Computed values

According to rev-vdW-DF2, CH3C(CH2)NC(CH3)NC(CH2)CH3 adsorbed on Ni-terminated δ-Ni2Si(100) (axes b < a < c) has a closest C(ads)–Ni(surf) contact of 2.06 Å, a closest N(ads)–Ni(surf) contact of 1.92 Å, a closest N(ads)–Si(surf) contact of 1.84 Å, a d_max(C-C) within the adsorbate of 1.51 Å and a r_max(C–N), adsorbate-internal bonds of 1.45 Å.
At the rev-vdW-DF2 level, CH₃NC(CH₃)NCH* on Ni(111) shows a closest C(ads)–Ni(surf) contact of 1.86 Å, a closest N(ads)–Ni(surf) contact of 1.95 Å, a r_max(C–N), adsorbate-internal bonds of 1.45 Å and a d_C–C of the adsorbed species of 1.49 Å.